Calculated properties

When the reaction Si-O + H2 → Si-H + H-O of one molecule with one Si-O bond in a-SiOₓ (x = 1.5, Si44O66 model) (at one 1.6 Å bond picked as typical, with the attacked Si bonded to 4 O, and the leaving O to 2 Si at an angle of 156° to the bond) is calculated with r2SCAN on r2SCAN+rVV10 geometries (remark: the same calculation in r2SCAN+rVV10 missed its lab check on reaction energies; the glass is a bond-switching model; the attacked bond doesn't fully break), the net reaction energy E_rxn (reference: molecule in vacuum and empty glass matrix, negative values favorable) is 1.68 eV.
We ran optB88-vdW//rev-vdW-DF2 on the reaction cyclo[C(CHCH)CH(O)CHCHCH]* → cyclo[C(CHC)CH(O)CHCHCH]* + H* on Rh(100) (remark: not checked against measurements) and found that its reaction energy for separately adsorbed reactants and products is 0.07 eV.
We ran optB88-vdW//rev-vdW-DF2 on the reaction cyclo[CH(O)CHCH2CH2CHCH]* → chd* + O* on Ir(100) (chd: 1,3-cyclohexadiene) (remark: not checked against measurements) and found that its reaction energy for separately adsorbed reactants and products is -0.42 eV.
We ran RPBE//rev-vdW-DF2 on the reaction H2* → 2 H* on Al/Co-terminated CoAl(110) precovered with 14.3 Al per nm² (0.91 nm² cell) (remark: not checked against measurements; an adsorbed state may be short-lived) and found that its reaction energy for separately adsorbed reactants and products is -1.00 eV.
When the reaction SiN(C(CH3)(NCH3))(CH3)* → Me-amd* + Si* on Ni/Si-terminated NiSi(010) (axes b < a < c) (Me-amd: N,N'-dimethylacetamidinate) is calculated with optB88-vdW//rev-vdW-DF2 (remark: not checked against measurements), the reaction energy for separately adsorbed reactants and products is -0.43 eV.
We ran r2SCAN+rVV10//rev-vdW-DF2 on the reaction Ti(N(CH3)2)3(Cp)* + H* → Ti(N(CH3)2)3* + CpH* on Si-terminated C49-TiSi2(021) (axes a < c < b) (remark: this method puts whole depositions too far uphill) and found that its reaction energy for separately adsorbed reactants and products is -0.81 eV.
When the reaction PF* → F* + P* on Co/Si-terminated CoSi2(110) is calculated with optB88-vdW//rev-vdW-DF2 (remark: not checked against measurements), the reaction energy for separately adsorbed reactants and products is -1.29 eV.
We ran HSE06-D3(BJ)//r2SCAN+rVV10 with a ωB97M-V cluster correction on the reaction O-H* + O-PO(OMe)2* → (O)2PO(OMe)* + MeOH (later ligand exchange; following O-H* + PO(OMe)3 → O-PO(OMe)2* + MeOH; the grafted P is bonded to one O of the surface) on amorphous SiO2 with 4.1 OH per nm² (1.45 nm² cell) (remark: not checked against measurements; one patch of a glass that a learned potential made) and found that its E(separated products) − E(initial state) is 0.83 eV, its ΔE to the adsorbed products (before desorption) is 0.48 eV and its energy change on desorption of the product molecule (adsorbed → gas) is 0.35 eV.
When Si2H6(ads) → 2 SiH3(ads) on NbSi2(10-12) (Si-terminated) with a preadsorbed I coverage of 5.2 nm⁻² (1.53 nm² cell) is calculated with r2SCAN+rVV10//rev-vdW-DF2 (remark: not checked against measurements; the surface itself rearranges; an adsorbed state may be short-lived; the layer rearranges into a higher form than its reference, and a lower one may exist), the reaction energy for separately adsorbed reactants and products is -1.03 eV.
We ran HSE06-D3(BJ)//r2SCAN+rVV10 with a CCSD(T) cluster correction on the etch step (*Si)(*SiH)2Si(OH) + OH(g) → Si-O-Si, with the radical bridging the two atoms whose bond has parted (OH• breaking the Si-Si chain bond) on Si(110) with one H bonded to every outermost Si atom (1.25 nm² cell) (remark: not checked against measurements) and found that its product energy with respect to the separated reactants is -1.90 eV.
When the reaction Cl* + H* → HCl(g) (recombinative desorption) at facing atoms of two dimer rows (Ge-Cl and Sn-H) on H-terminated Ge(001)-(2×1) except at the reaction site (2.56 nm² cell) is calculated with HSE06-D3(BJ)//r2SCAN+rVV10 (remark: not checked against measurements), the net reaction energy to the desorbed, separated products is 2.11 eV, the ΔE(ads. products), pre-desorption reaction energy is 1.85 eV and the energy needed to release the adsorbed product into the gas phase is 0.25 eV.
When the reaction SnCl4(g) → SnCl3* + Cl* (dissociative adsorption) at the two atoms of one dimer (bare Ge and bare Ge) on H-terminated Ge(001)-(2×1) except at the reaction site (2.56 nm² cell) is calculated with RPBE//r2SCAN+rVV10 (remark: not checked against measurements), the E_rxn (product vs. separated reactants) is -1.41 eV.
We ran rev-vdW-DF2 on *N(CH3)2 → *CH3NCH2 + *H on Mo5Si3(110) (Si-terminated) (remark: not checked against measurements) and found that its reaction energy for separately adsorbed reactants and products is -0.28 eV.
When the reaction Zr(CH3)2Cp2* → Zr(CH2)(CH3)Cp2* + H* on Al-terminated D023-ZrAl3(110) is calculated with rev-vdW-DF2 (remark: this method puts whole depositions too far uphill), the reaction energy for separately adsorbed reactants and products is -0.74 eV.
When *Al(C2H5)2F → *Al(C2H5)2 + *F on the Al/Ru-terminated RuAl(110) facet is calculated with r2SCAN+rVV10//rev-vdW-DF2 (remark: this method puts whole depositions too far uphill; the slab's lower magnetic state isn't used), the reaction energy for separately adsorbed reactants and products is 0.63 eV.
We ran RPBE//rev-vdW-DF2 on the reaction Rh(CH2CHCH)* → Rh* + CH2CHCH* on Al/Rh-terminated RhAl(110) precovered with 11.9 Al per nm² (1.01 nm² cell) (remark: this method puts whole depositions too far uphill) and found that its reaction energy for separately adsorbed reactants and products is -0.69 eV.